Computed values

Crystal  Symmetry  Method  Bulk elastic modulus [GPa]  observed
rocksalt SrSe  Fm-3m  PBE+D3  45  bulk modulus 45 GPa